tetragonal MgPd₅Ga₂ [I4/mmm] by PBEsol => elastic constant C33 186.0 GPa, elastic constant C44 80.50 GPa, Poisson's ratio (Hill average) 0.344, longitudinal speed of sound in a polycrystal 4.786 km/s, transverse speed of sound in a polycrystal 2.335 km/s, elastic Debye temperature 319.6 K
tetragonal K₂TeO₂F₄ [I4/m] by HSE06 => elastic constant C33 35.33 GPa, elastic constant C44 8.29 GPa, Poisson's ratio (Hill average) 0.295, longitudinal speed of sound in a polycrystal 2.895 km/s, transverse speed of sound in a polycrystal 1.562 km/s, elastic Debye temperature 198.6 K
rhombohedral Sr₂SeI₂ [R-3m], same cell size and shape as Sr₂TeI₂ by PBEsol+D3(BJ) => elastic constant C33 14.63 GPa, elastic constant C44 5.82 GPa, Poisson's ratio (Hill average) 0.206
hexagonal HfAuGa [P-62m] by PBEsol => elastic constant C33 142.8 GPa, elastic constant C44 63.31 GPa, Poisson's ratio (Hill average) 0.372, longitudinal speed of sound in a polycrystal 3.764 km/s, transverse speed of sound in a polycrystal 1.701 km/s, elastic Debye temperature 218.9 K
tetragonal TaW₆Ti [P4/mmm] by PBEsol => elastic constant C33 443.1 GPa, elastic constant C44 100.7 GPa, Poisson's ratio (Hill average) 0.325, longitudinal speed of sound in a polycrystal 4.946 km/s, transverse speed of sound in a polycrystal 2.521 km/s, elastic Debye temperature 335.2 K
tetragonal Ti₆RuRh [I4/mmm] by HSE06 => elastic constant C33 223.0 GPa, elastic constant C44 90.20 GPa, Poisson's ratio (Hill average) 0.278, longitudinal speed of sound in a polycrystal 6.449 km/s, transverse speed of sound in a polycrystal 3.578 km/s, elastic Debye temperature 474.3 K
hexagonal CsAcS₂ [P6₃/mmc] by r2SCAN => elastic constant C33 57.56 GPa, elastic constant C44 16.98 GPa, Poisson's ratio (Hill average) 0.273, longitudinal speed of sound in a polycrystal 3.510 km/s, transverse speed of sound in a polycrystal 1.962 km/s, elastic Debye temperature 198.4 K
Rb2NiCl5 [I4mm] by PBEsol => elastic constant C33 19.57 GPa, elastic constant C44 8.13 GPa, largest spin moment on one atom 0.648 μB, Poisson's ratio (Hill average) 0.287, longitudinal speed of sound in a polycrystal 2.750 km/s, transverse speed of sound in a polycrystal 1.502 km/s